- COH adsorbed at the Ni-terminated (100) face of δ-Ni$_2$Si, with axes b < a < c: rev-vdW-DF2 nearest surface Ni distance from adsorbate C 1.89 Å, nearest surface Si distance from adsorbate C 2.16 Å, intra-adsorbate C–O bond length 1.34 Å, intra-adsorbate O–H bond length 0.98 Å
- CH2C(O)O adsorbed on Ni(111): rev-vdW-DF2 nearest surface Ni distance from adsorbate C 2.05 Å, nearest surface Ni distance from adsorbate O 1.95 Å, length of the longest C-H bond within the adsorbed species 1.10 Å, adsorbate C–C bond length 1.45 Å, length of the longest C-O bond within the adsorbed species 1.36 Å
- CH2CC adsorbed on Al/Ni-terminated NiAl(110): rev-vdW-DF2 nearest surface Ni distance from adsorbate C 1.94 Å, nearest surface Al distance from adsorbate C 1.97 Å, maximum C–C bond distance in the adsorbate 1.39 Å, length of the longest C-H bond within the adsorbed species 1.10 Å